{"compound": "wolframite-type ScTaO4", "space_group": "P2/c", "system": "+2.4% uniaxial strain along [010], other dimensions held", "method": "evGW0@r2SCAN", "calculated minimum vertical band gap [eV]": 6.362}
{"compound": "ordered Mg₀.₄Cd₀.₆S₀.₆Se₀.₄", "space_group": "Imm2", "system": "-0.5% uniaxial strain along [001]", "method": "PBEsol0", "calculated minimum vertical band gap [eV]": 2.914}
{"compound": "Sc4In3N7", "space_group": "I4mm", "method": "DFT (r2SCAN)", "calculated minimum vertical band gap [eV]": 0.782}
{"compound": "SrBaGeS₄", "space_group": "P2₁/m", "system": "-0.8% uniaxial strain along [100]", "method": "hybrid DFT (HSE06)", "calculated minimum vertical band gap [eV]": 3.753, "E_strain [meV/atom]": 0.249, "stress along the uniaxial loading direction (positive for tension) [GPa]": -0.333}